[PBEsol] Ir2CoGe4 in C2/m, #12 (remark: without LO-TO splitting): highest zone-center phonon = 295 cm⁻¹
[PET-OMat-S (machine-learned potential)] YB2C in Pbam, #55 (remark: without LO-TO splitting): highest zone-center phonon = 1081 cm⁻¹
[PBEsol] La3Co2Ga3 in C2/m (remark: without LO-TO splitting): highest zone-center phonon = 277 cm⁻¹
[PBEsol] Sc5ZrP6 in C2/m (remark: without LO-TO splitting): highest zone-center phonon = 354 cm⁻¹
[PET-OMat-S (machine-learned potential)] MgHfPt2Bi2 in I-42d (remark: without LO-TO splitting): highest zone-center phonon = 213 cm⁻¹
[PBEsol] Sc5BiTe4 in Immm (remark: without LO-TO splitting): highest zone-center phonon = 219 cm⁻¹
[MACE-MPA-0 (machine-learned potential)] ZrCuGa in P-6m2, #187 (remark: without LO-TO splitting): highest zone-center phonon = 218 cm⁻¹
[PBEsol] WCr4 in I4/m, #87 (remark: without LO-TO splitting): highest zone-center phonon = 334 cm⁻¹
[SevenNet-l3i5 (machine-learned potential)] VWMoRu in F-43m (remark: without LO-TO splitting): highest zone-center phonon = 166 cm⁻¹
[MACE-MPA-0 (machine-learned potential)] Ca2LaNi in P4mm, #99 (remark: without LO-TO splitting): highest zone-center phonon = 158 cm⁻¹
[SevenNet-l3i5 (machine-learned potential)] ScGe3 in Cmcm, #63 (remark: without LO-TO splitting): highest zone-center phonon = 239 cm⁻¹
[PBEsol] K2LaO6At in Fm-3m (remark: without LO-TO splitting): highest zone-center phonon = 694 cm⁻¹
[PBEsol] MgCu4P2 in P42/mnm (remark: without LO-TO splitting): highest zone-center phonon = 370 cm⁻¹
[MACE-MPA-0 (machine-learned potential)] BaCaPt in P4/nmm, #129 (remark: without LO-TO splitting): highest zone-center phonon = 220 cm⁻¹
[MACE-MPA-0 (machine-learned potential)] Ru2CoAg in P3m1, #156 (remark: without LO-TO splitting): highest zone-center phonon = 200 cm⁻¹
[PET-MAD-S 1.6 (machine-learned potential)] MgAgSn in F-43m, #216 (remark: without LO-TO splitting): highest zone-center phonon = 198 cm⁻¹